r²SCAN run on rhombohedral La2AgAl6Si4 (R-3m) finished: nearest neighbours (Al–Si) = 2.52 Å, nearest neighbours (Ag–Al) = 2.57 Å, nearest neighbours (La–Si) = 3.10 Å